First-principles data

Formula  Space group  Case  Theory  Remark  Result
B diffusion toward the bulk at the Ru(10-11) surface  -  1.5 B atoms/nm², from its most stable site up to 2.15 Å deep to that 2.15 to 4.3 Å deep  rev-vdW-DF2  not checked against measurements; a host atom moved far off its site  overall barrier height excluding zero-point energy 2.26 eV; zero-point energy (ZPE) contribution to the activation barrier 0.02 eV; pre-exponential factor at 300 °C 4.2e+12 s⁻¹
SiH4 adsorbed on Si-terminated MnP-structured RhSi(011) (b < a < c) precovered with 15.2 Si nm⁻²  -  1.58 nm² cell  r2SCAN+rVV10//rev-vdW-DF2  the same calculation in rev-vdW-DF2 missed its lab check on clean surfaces; it binds differently on the clean surface  change in adsorption energy relative to the clean surface (positive = weaker binding) 0.23 eV
2H-MoTe2  P6_3/mmc, no. 194  Na_{Mo} center, with the pure elements as reservoirs  rev-vdW-DF2 with HSE06 band edges  not checked against measurements  formation energy ΔEf with the Fermi level at the center of the bandgap 2.94 eV; stable charge state q at midgap EF -2 e
H interstitial in an amorphous In-Al mixed oxide (In:Al = 2:1 by moles of metal)  -  mean over sites  HSE06 (relaxed in HSE06) + transition-state theory with r2SCAN prefactors  a learned potential made the glass; not checked against measurements; in r2SCAN it would probably ionise first at some sites  log10 k_hop(100 °C) in s⁻¹, minimum-Ea H migration between metal cations, defect charge -1 2.1; log10 k_hop(250 °C) in s⁻¹, minimum-Ea H migration between metal cations, defect charge -1 5.2; log10 k_hop(400 °C) in s⁻¹, minimum-Ea H migration between metal cations, defect charge -1 7.0
a-Ga-Zn-O (cation ratio Ga:Zn = 1:5)  -  Zn atom (bonded to 4 O; 3.03 Å from the defect) at interstitial H (charge -1; as a hydroxyl; nearest metals Zn at 2.4 Å, Zn at 2.5 Å, Zn at 2.6 Å, Zn at 2.6 Å and Zn at 2.8 Å)  LAK on r2SCAN geometries  such values missed their lab check; a learned potential made the glass; it may ionize in a larger cell; metals trap two of the electrons, and in HSE06 such forms are almost never as stable as charge +1; includes a lasting rearrangement of the glass; the sign means little, as η is near 1  C_Q(⁶⁷Zn) 19.5 MHz
cleavage of the Ge–O bond of Ge(OH)3-OH by F⁻ in water  -  3 further explicit waters, etchant at 1 mol/L, associative path  ωB97M-V/C-PCM//B3LYP-D4  this method missed its lab check  lg(k/s⁻¹) per bond from Eyring theory at 25 °C and c(etchant) = 1 mol/L 2.6
product complex of the gas-phase protolysis RhCp(CO)2 + HBr → RhBr(CO)2 + CpH  -  singlet  PBE0-D3(BJ)//ωB97X-D3(BJ)  not checked against measurements  298 K enthalpy referenced to the isolated reactants -38.2 kJ/mol
gaseous GeH3(SiMe3)  -  name: (trimethylsilyl)germane  binary-encounter-Bethe (BEB) theory on G0W0 levels//ωB97X-D3(BJ)  not checked against measurements  total electron-impact ionization cross section at 70 eV 18.2 Å²; total electron-impact ionization cross section at 100 eV 17.1 Å²; total electron-impact ionization cross section at 200 eV 12.9 Å²; total electron-impact ionization cross section at 500 eV 7.29 Å²; total electron-impact ionization cross section at 1000 eV 4.35 Å²
gaseous GaMe2(tBu)  -  name: (tert-butyl)dimethylgallium  CCSD(T)//ωB97X-D3(BJ)  not checked against measurements; the ion is at best metastable  adiabatic electron affinity Eea 0.09 eV; VDE of the anion 0.82 eV
antipolar o-Hf0.5Zr0.5O2 (Pbca) with 12.5% Gd cation substitution compensated by 3.12% vacancies on the O sublattice  -  clamped to the polar phase's (001) plane at +2% biaxial strain, in its own lowest orientation, one quasi-random Hf14Zr14Gd4O62 cell  LDA  not checked against measurements  shortest edge length of the pseudo-cubic unit cell 4.960 Å; middle pseudocubic lattice parameter 5.144 Å; largest of the three pseudocubic cell lengths 5.310 Å
RuTi  Pm-3m, no. 221  Cl trapped at a vacancy of Ru, Cl next to 4 Ti and 1 Ru  RPBE on rescaled r2SCAN geometries  not checked against measurements  interstitial Cl–vacancy binding energy without zero-point correction (positive = attractive) 4.26 eV; Cl–vacancy binding energy (relative to interstitial Cl, positive for attraction, with r2SCAN ZPE correction) 4.28 eV
α-cristobalite SiO2(101) slab bearing 4.9 single silanols (≡Si-OH) per square nanometer of surface  -  band of the bend of CH bonded to two C and Ru (the 5th highest in wavenumber of 6 such; 2 modes per cell) at the reacting site before the step O-Ru(C5H5)(CO)2* + H2O → O-Ru(OH)(CO)2* + CpH (earlier: RuCpEt(CO)2 binds at O-H and loses Et as C2H6), 1.6 nm² cell  rev-vdW-DF2  not checked against measurements  IR band intensity per simulation cell (electric field along the surface normal) 3.0 km/mol
polar orthorhombic (Pca21) Hf0.5Zr0.5O2 with Sr on 6.25% of the cation sites and compensating vacancies on 3.12% of the O sites  -  clamped to the polar phase's (111) plane at -2% biaxial strain, in its own lowest orientation, one quasi-random Hf15Zr15Sr2O62 cell  PBEsol  not checked against measurements  energy relative to the polar orthorhombic Pca2_1 film 0.0 meV per formula unit
ZrB2  P6/mmm, no. 191  F hopping between interstitial positions  RPBE on rescaled r2SCAN geometries  not checked against measurements  migration energy for three-dimensional diffusion excluding zero-point energy 1.39 eV; ZPE-corrected 3D migration barrier (ZPE from r2SCAN) 1.36 eV
GeSe2 with an amorphous structure  -  one H2 molecule, at one cell's bottleneck, centred 2.59 Å from the nearest atom of the undisturbed glass, closest contact H to Se 2.77 Å  transition-state theory on r2SCAN+rVV10  not checked against measurements; a learned potential made the glass; uncertain by an order of magnitude or more; a real film may be far more permeable  decimal logarithm of the permeability P (mol m⁻¹ s⁻¹ Pa⁻¹) of that simulation cell in the dilute-gas limit at 25 °C -19.0; decimal logarithm of the permeability P (mol m⁻¹ s⁻¹ Pa⁻¹) of that simulation cell in the dilute-gas limit at 200 °C -16.7; decimal logarithm of the permeability P (mol m⁻¹ s⁻¹ Pa⁻¹) of that simulation cell in the dilute-gas limit at 400 °C -15.5
a-In-Zn-O (cation ratio In:Zn = 2:1)  -  In atom (bonded to 6 O; 2.83 Å from the defect) at an O vacancy holding two H (charge +2; as one H on metal and a hydroxyl; the missing O was bonded to 4 In; nearest metals In at 2.1 Å, In at 2.3 Å, In at 2.3 Å, In at 2.7 Å and Zn at 3.7 Å)  r²SCAN  not checked against measurements; a learned potential made the glass; without the cell's charged background, about 0.2 eV higher per unit of positive charge; with the core hole its sign may differ  initial-state In 1s core-level binding energy shift relative to the In average in the defect-free film -0.20 eV; defect-induced initial-state shift in the In 1s binding energy of the same atom 0.08 eV
an extra H atom in amorphous TaC  -  in one cell, at the highest saddle of the easiest endless path, with nearby atoms C 1.44, Ta 1.86, Ta 1.88 Å away  r²SCAN  a learned potential made the glass  lowest (imaginary) vibrational frequency of H in the frozen host, of three modes 1058 cm⁻¹; intermediate of the three vibrational eigenfrequencies of the H atom in a static host 1011 cm⁻¹; highest of the three local vibrational mode (LVM) frequencies of H in the frozen host 1866 cm⁻¹
HfZrO4  Pc, no. 7  La_{Hf}–Mg_{Hf}, polar orthorhombic phase, Hf and Zr in alternate (001) planes, charge 0, spin 1/2, about C1 symmetry, nucleus: Zr with 7 O at 2.05 to 2.27 Å, 2.09 Å from the atom with the most spin  r2SCAN on HSE06 geometries  a lower, rearranged state exists; the isotropic part is numerically unsure by about 3 MHz; the isotropic part lacks core polarization; in a test radical the isotropic part was over 25% off the all-electron value  ⁹¹Zr Fermi contact term A_iso 12.8 MHz
the aqueous cleavage of the W-N bond of WO2(OH)-NHWO2OH (a cluster model of the oxidised surface of a nitride of W) by H3PO4  -  3 further explicit waters, etchant at 1 mol/L, a path on which the metal first binds the new group  ωB97M-V/SMD//B3LYP-D4  this method missed its lab check; the vibrations don't confirm a saddle; includes the metal's uptake of water; the metal may hold too few waters; forms with a further bridge, which can be much lower, were left out  G(TS3, W-N breaking) − ΣG(isolated reactants) at 25 °C -34.8 kJ/mol
uncovered (111) face of copper  -  Cl atom (bonded to 2 Al) of intact adsorbed Al2Cl6, coverage 1.14 per nm²  r2SCAN+rVV10  partly dissociated, with a bond stretched by over 18%; at best metastable, as a reacted form is lower  Cl-Al bond length (min) 2.24 Å; d_max(Cl–Al) 2.34 Å; z − z(top heavy atom of the adsorbate-free surface) 3.6 Å
aqueous-phase reaction of H2O with Ge(GeH3)(OH)2-GeH3 (Ge cluster model) that breaks the Ge-Ge bond  -  1 further explicit water, in pure water, direct path with no adduct  ωB97M-V/C-PCM//B3LYP-D4  this method missed its lab check  reactant-complex free energy at 25 °C, referenced to the free reactants 12.4 kJ/mol; ΔG(TS) relative to separated reactants (Ge–O formation, Ge–Ge scission, H transfer, 25 °C) 153.2 kJ/mol; free energy of the product complex with respect to the isolated reactants at 25 °C 15.7 kJ/mol
m-Hf0.5Zr0.5O2 (-111) slab in vacuum (P21/c, 6 cation layers)  -  Hf and Zr in alternate planes, bare, doped with 2 Nd for Hf and 1 O vacancy per 44 Å² cell, dopants in the middle layers  r2SCAN on r2SCAN+rVV10 geometries  not checked against measurements  Nd incorporation energy from hexagonal Nd2O3 with monoclinic HfO2 formed 0.858 eV per Nd; abs. change in face-to-face E_vac offset (doped vs. undoped) 0.36 eV
pristine amorphous Al2O3  -  etch step *AlF2 + HF(g) → *AlF2-F + H (on 1 O), where F is shared with Al (HF splitting its H-F bond; once the site has reacted with 2 HF), at a site with one Al that starts bonded to F at 1.67, F at 1.75, O at 1.87, O at 1.89 and O at 1.94 Å, 1.11 nm² cell  HSE06-D3(BJ)//r2SCAN+rVV10  not checked against measurements; a barrierless path may exist; a higher saddle may lie on the way; one patch of a glass that a learned potential made; other bonds change too; the molecule first splits at other atoms; the product isn't quite the equation's; the saddle covers only a later part of the step; the saddle covers only part of the step  reverse activation energy 0.18 eV
reaction Al(CH3CH(CH2)CH3)3* → Al(CH3CH(CH2)CH3)2* + CH3CH(CH2)CH3* on Al-terminated RuAl(100) precovered with 1.9 (EtCp) per nm²  -  1.61 nm² cell  rev-vdW-DF2  this method missed its lab check on clean surfaces' barriers; counts from the reactant's rearranged layer; the top may be too high, as its layer is in a higher form than the reactant's; the search may have missed a lower arrangement of the layer; the clean surface was searched harder than the layer; it binds differently on the clean surface  change in transition-state energy from the clean surface, with both energies relative to the gas 0.77 eV